Calculated properties

| compound | space group | case | theory | remark | result |
|---|---|---|---|---|---|
| Hf2O8SnTi | Immm, no. 71 | - | HSE06 | - | theoretical widest gap near the Fermi level 3.607 eV; theoretical gap between filled and empty levels 3.607 eV |
| GeO7SiY2 | Cm, no. 8 | N_{O} defect (site 5 of 5), substituted fraction x = 1/21 | PBE | - | theoretical widest gap near the Fermi level 2.389 eV; theoretical gap between filled and empty levels 1.198 eV |
| Al2As3Ga2Sb | Amm2, no. 38 | - | PBE0@PBE | - | theoretical widest gap near the Fermi level 1.764 eV; theoretical gap between filled and empty levels 1.764 eV |
| HfO8Si2Zr | I-4, no. 82 | N_{O} defect (site 1 of 2), substituted fraction x = 1/16 | PBE0 | doubtful | theoretical widest gap near the Fermi level 3.704 eV |